Computed values

- orthorhombic CaBaSrNSb [No. 47]: HSE06 (remark: doubtful: it includes the strain energy of another functional's geometry) enthalpy of mixing ΔH_mix from the P4/mmm end members SrCa2NSb and SrBa2NSb 37.46 meV atom⁻¹